Simulation summary

HSE06 hybrid DFT run on wurtzite AlN (P63mc, No. 186), complex formed by substitutional zirconium on the aluminum site and a missing aluminum atom (Zr_Al–v_Al), charge +1, spin 3/2, about Cs symmetry, nucleus: N with 2 Al at 1.84 to 1.85 Å and 1 Zr at 1.96 Å, 3.27 Å from the atom with the most spin (remark: the ground state is unsure) finished: isotropic part of the nitrogen-14 hyperfine tensor = 5.50 MHz, ¹⁴N anisotropic hyperfine constant b (A∥ = a + 2b) = 2.25 MHz, Voronoi spin population of the atom = 0.145 electrons, Ns↑ − Ns↓ in the atom's PAW sphere = 0.007 electrons, Np↑ − Np↓ in the atom's PAW sphere = 0.102 electrons